Density: theory against experiment

NbF3 (Pm-3m). Calculations give 3.46 g/cm³ with GGA-PBE and 3.51 g/cm³ with r²SCAN. In the lab it is 4.02 g/cm³.

FeOCl-type TiOCl (Pmmn). Calculations give 2.84 g/cm³ with HSE and 2.92 g/cm³ with GGA-PBE. In the lab it is 3.14 g/cm³ (298 K).

(NH4)2CuCl4·2H2O (P42/mnm). Calculations give 2.13 g/cm³ with r2SCAN+rVV10. Measurements give 1.993 g/cm³ (tetragonal) and 1.99 g/cm³ (tetragonal, 298 K).

winstanleyite (TiTe3O8). Calculations give 5.39 g/cm³ with HSE, 5.48 g/cm³ with r²SCAN and 5.82 g/cm³ with HSE06+D3. Measurements give 5.632 g/cm³ (winstanleyite, calculated from cell, X-ray).

PaCl4 (I41/amd). Calculations give 4.58 g/cm³ with r²SCAN, 4.814 g/cm³ with GGA-PBEsol and 4.71 g/cm³ with r2SCAN+rVV10. Measurements give 4.72 g/cm³ (298 K).

LiVO2 (R-3m). Calculations give 4.546 g/cm³ with GGA-PBEsol. Measurements give 4.4 g/cm³.

defect chalcopyrite CdGa2S4 (I-4). Calculations give 4.02 g/cm³ with vdW-DF3-opt2, 3.96 g/cm³ with r2SCANh, 3.831 g/cm³ with GGA-PBE, 4.073 g/cm³ with GGA-PBEsol, 3.9 g/cm³ with HSE, 3.95 g/cm³ with r²SCAN, 4.07 g/cm³ with HSEsol and 3.95 g/cm³ with r2SCAN+U. In the lab it is 4.03 g/cm³ (defect chalcopyrite) and 3.97 g/cm³ (tetragonal chalcopyrite type, directly measured).

Nb2O5 (P2/m). Calculations give 4.592 g/cm³ with GGA-PBEsol, 4.519 g/cm³ with GGA-PBE and 4.566 g/cm³ with r²SCAN. In the lab it is 4.55 g/cm³ (H-Nb2O5).

VO2(M2) (C2/m). Calculations give 4.65 g/cm³ with r2SCAN+U. In the lab it is 4.05 g/cm³ (VO2(B)).

T′-La2PdO4 (I4/mmm). Calculations give 7.16 g/cm³ with r²SCAN, 7.03 g/cm³ with GGA-PBE, 7.22 g/cm³ with HSE, 7.24 g/cm³ with r2SCAN+rVV10 and 7.321 g/cm³ with GGA-PBEsol. In the lab it is 7.177 g/cm³ (powder, X-ray).

MgCl2·12H2O (P21/c). Calculations give 1.3 g/cm³ with r2SCAN+rVV10. Experiment gives 1240 kg/m³, or 1.24 g/cm³ (monoclinic).

Na2AlSi3O8(OH) (P-1). Calculations give 2.53 g/cm³ with r²SCAN. Experiment gives 2.53 g/cm³ (ussingite, calculated from X-ray cell) and 2.48 g/cm³ (ussingite, measured specific gravity).